compound; space group; case; theory; result
TaCoNiAl; No. 216; niobium atom occupying a tantalum lattice site (NbTa), 1 in 8; DFT-r2SCAN; "density of states N(E) averaged over approximately E_F ± 0.4 eV 0.614 states/eV per atom; spin polarization near E_F -48.02 %; total spin magnetic moment of the cell 11.76 μB; max. atomic spin moment m_s 1.276 μB"
Fr2TaCl6; No. 225; -; OFR2; density of states N(E) averaged over approximately E_F ± 0.4 eV 0.846 states/eV per atom
RuCuO4; No. 30; -; DFT-PBEsol; density of states N(E) averaged over approximately E_F ± 0.4 eV 0.582 states/eV per atom
Co2Ni2Ru3; No. 8; -; DFT-PBEsol; "density of states N(E) averaged over approximately E_F ± 0.4 eV 1.368 states/eV per atom; spin polarization near E_F -3.23 %; max. atomic spin moment m_s 1.489 μB"
NbS; No. 164; cadmium atom occupying a niobium lattice site (CdNb), 1 in 18; WC; density of states N(E) averaged over approximately E_F ± 0.4 eV 0.582 states/eV per atom
HfTe3; P-1; -; rev-vdW-DF2; density of states N(E) averaged over approximately E_F ± 0.4 eV 0.350 states/eV per atom
Ir3Si2; No. 164; manganese atom occupying an iridium lattice site (MnIr) (11-fold site), 1 in 18; DFT-r2SCAN; "density of states N(E) averaged over approximately E_F ± 0.4 eV 0.189 states/eV per atom; spin polarization near E_F -2.64 %; total spin magnetic moment of the cell 3.037 μB; max. atomic spin moment m_s 3.291 μB"
Fe10GaAl5; C2; neutral Al-on-Fe antisite (14-fold site), 32-atom cell; DFT-r2SCAN; "density of states N(E) averaged over approximately E_F ± 0.4 eV 0.582 states/eV per atom; spin polarization near E_F -47.48 %; total spin magnetic moment of the cell 41.75 μB; max. atomic spin moment m_s 2.633 μB"